According to transition-state theory on rev-vdW-DF2//r2SCAN+rVV10, the reaction [C2H3O2]* + Ru(dmpd)2 → dmpd* + [C2H3O2]Ru(dmpd) (Ru(dmpd)2 = bis(2,4-dimethylpentadienyl)ruthenium) at a full inhibitor layer of acetic acid (bound by AcOH + OH* → C2H3O2* + H2O; 3.4 per nm²) on amorphous SiO2 with 4.1 OH per nm² (1.45 nm² cell, gas at 10 Pa) (remark: not checked against measurements; a higher saddle may lie on the way; from a constrained structure, not a true saddle; one patch of a glass that a learned potential made; the slab has a lower form; with estimated vibrations) has a log10 of the rate constant of the reaction from the adsorbed state in s⁻¹ (250 °C) of -21.7.
According to transition-state theory on ωB97M-V//r2SCAN+rVV10, the reaction Ru(C5H5)* + H2 → RuH* + CpH on amorphous Si3N4 with 4.3 NH2 and 4.3 NH per nm², carrying the product of N-H* + RuCp2 → N-Ru(C5H5)* + CpH (1.16 nm² cell, gas at 10 Pa) (remark: not checked against measurements; from a constrained structure, not a true saddle; its edge-sharing tetrahedra may be unusually reactive; one patch of a glass that a learned potential made; the reference surface relaxed to a lower form; the slab has a lower form; the surface rearranged as it relaxed; with estimated vibrations) has a log10 of the rate constant of the reaction from the adsorbed state in s⁻¹ (250 °C) of 4.0.
At the transition-state theory on HSE06-D3(BJ)//r2SCAN+rVV10 level, the reaction [C5HF6O2]* + HfCp(NMe2)3 → NMe2* + [C5HF6O2]Hf(C5H5)(NMe2)2* (HfCp(NMe2)3 = (cyclopentadienyl)tris(dimethylamido)hafnium) at a full inhibitor layer of hexafluoroacetylacetone (enol) (bound by Hhfac + OH* → C5HO2F6* + H2O; 2.5 per nm²), less one molecule per cell, on OH-terminated amorphous HfO2 (6.7 OH nm⁻²) (surface cell area 1.19 nm², p = 10 Pa) (remark: not checked against measurements; from a constrained structure, not a true saddle; one patch of a glass that a learned potential made; the reference layer relaxed to a lower form; with estimated vibrations) shows a log10 of the rate constant of the reaction from the adsorbed state in s⁻¹ (250 °C) of -13.5.
At the transition-state theory on rev-vdW-DF2//r2SCAN+rVV10 level, the reaction MoCl5 → MoCl4* + Cl* at a full inhibitor layer of ethanethiol (bound by EtSH + OH* → C2H5S* + H2O; 4.5 per nm²) on OH-terminated amorphous Al2O3 (7.2 OH nm⁻²) (surface cell area 1.11 nm², p = 10 Pa) (remark: not checked against measurements; from a constrained structure, not a true saddle; one patch of a glass that a learned potential made; the slab has a lower form; with estimated vibrations) shows a log10 of the rate constant of the reaction from the adsorbed state in s⁻¹ (400 °C) of -3.8.